DFT results

AlCoRuMo [No. 47], at the lattice parameters of TaRuCoAl; r2SCAN; net moment: 0.46 μB per atom
2H-AlAgO₂, biaxial ε_∥ = -1.2%, (112̄0) plane; r2SCAN; median energy of the optical transitions: 5.491 eV; energy relative to the unstrained cell: 4.758 meV/atom; mean in-plane stress, positive in tension: -5.616 GPa
RbAlAsH [P63mc], on the lattice of RbAlPH; PBEsol; bulk modulus: 48 GPa
C16H12S2 [P21]; r2SCAN+D3(BJ)-ATM; energy of formation: -0.06 eV per atom
V2GaC [P63/mmc], +2.4% biaxial strain in the (10-10) plane, other dimensions held; HSE06; density of states within about 0.2 eV of the Fermi level: 0.428 states/eV per atom; energy relative to the unstrained cell: 19.02 meV/atom; mean in-plane stress, positive in tension: 10.27 GPa
ZrSn2S4Se2 [Cm], +2.4% uniaxial strain along [010]; LAK; mean electron mass: 0.78 electron masses
ZrSn5N8 [R-3m]; PBEsol; calculated band gap: 0.76 eV
La₃GdO [No. 123]; r2SCAN; energy of formation: -1.23 eV per atom